crystal	space group	system	functional	remark	result
GeHfSiTi	P2_1/m, #11	-	DFT (PBEsol)	without LO-TO splitting	highest optical phonon frequency at Γ 437 cm⁻¹
BeMg4S4Se2Zn	Amm2, #38	-	PET-OMat-S+D3(BJ) (machine-learned potential)	doubtful: the cell and its end members may not have kept one structure	mixing enthalpy with respect to I4mm Mg2ZnS2Se and I4mm Mg2BeS2Se 2.418 meV/atom
Cd6S5Se	P2/m	-	r2SCAN meta-GGA	-	unit-cell parameter a 6.729 Å; lattice constant b 3.885 Å; unit-cell parameter c 9.515 Å
Hf3Ti2S4Se6	-	sheet	r2SCAN meta-GGA	-	unit-cell parameter a 3.648 Å; lattice constant b 15.87 Å; distance between the outermost atomic planes 3.207 Å